DFT results

NaBH4 (sodium borohydride) in P42/nmc, #137, (001) surface plane, 14.5-Å-thick slab | r2SCAN | ionization potential (IP): 7.12 eV